## orthorhombic YLa₂SbP (Pmc2₁)
r2SCAN results
mean bond length at the P site for 9-fold coordination: 3.197 Å

## orthorhombic Y₂La₄Sb₃P (Amm2)
r2SCAN results
mean bond length at the P site for 9-fold coordination: 3.216 Å